PBEsol predicts that AgSr2 (001) in C2/m, #12 (15.0 Å thin film) has a surface energy of 0.50 J/m2.

PBEsol gives the (10-11) surface of CaMg6Zn6 in P6/mmm (4.2 Å film) a DOS within ~0.2 eV of EF of 0.546 states/eV per atom.